Simulation summary

* CaB$_{2}$HfO$_{6}$ in #167, -3.6% biaxial strain in the (0001) plane: r²SCAN+SOC elastic strain energy 24.85 meV per atom, half-trace of the in-plane stress tensor (compression negative) -9.943 GPa
* ordered Hg$_{0.5}$Cd$_{0.5}$Se$_{0.75}$Te$_{0.25}$ in #6, +0.75% biaxial strain in the (100) plane: DFT-PBEsol elastic strain energy 0.826 meV per atom, half-trace of the in-plane stress tensor (compression negative) 0.587 GPa
* MgSiO$_{3}$ in #12, +2.4% biaxial strain in the (001) plane, other dimensions held: DFT-r2SCAN elastic strain energy 11.40 meV per atom, half-trace of the in-plane stress tensor (compression negative) 7.592 GPa
* ordered CdS$_{0.25}$Se$_{0.75}$ in #6, +1.6% biaxial strain in the (001) plane: PET-OMat-S (machine-learned potential) elastic strain energy 3.255 meV per atom, half-trace of the in-plane stress tensor (compression negative) 1.104 GPa
* L10 PtFe in #123, +3% uniaxial strain along [100]: DFT-r2SCAN (remark: doubtful) elastic strain energy 10.33 meV per atom
* Al$_{6}$PAs$_{5}$ in #21, +0.75% biaxial strain in the (001) plane: GFN1-xTB (tight binding) elastic strain energy 0.612 meV per atom, half-trace of the in-plane stress tensor (compression negative) 0.592 GPa
* Ag2Cu2TiTe4 in I-42m, +0.75% biaxial strain in the (001) plane: PET-MAD-S 1.6 (machine-learned potential) elastic strain energy 0.529 meV per atom, half-trace of the in-plane stress tensor (compression negative) 0.422 GPa
* magnesium cadmium sulfide (MgCd$_{2}$S$_{3}$) in #156, -3% biaxial strain in the (0001) plane, other dimensions held: DFT-PBEsol elastic strain energy 19.38 meV per atom, half-trace of the in-plane stress tensor (compression negative) -4.566 GPa
* gold indium bismuth antimonide (Au$_{2}$In$_{2}$BiSb) in #115, +3% biaxial strain in the (001) plane: r²SCAN+SOC (remark: doubtful) elastic strain energy 13.35 meV per atom
* Ge$_{2}$N$_{2}$O in #36, +1% uniaxial strain along [010]: BLYP elastic strain energy 0.578 meV per atom, stress along the uniaxial loading direction (positive for tension) 1.233 GPa
* 2H-AlCuO$_{2}$ in #194, -1.5% uniaxial strain along [1-100]: rigid-ion Morse (force field) elastic strain energy 1.786 meV per atom, stress along the uniaxial loading direction (positive for tension) -3.946 GPa
* SiO$_{2}$ in #182, +2.4% uniaxial strain along [0001]: DFT-r2SCAN elastic strain energy 6.425 meV per atom, stress along the uniaxial loading direction (positive for tension) 5.557 GPa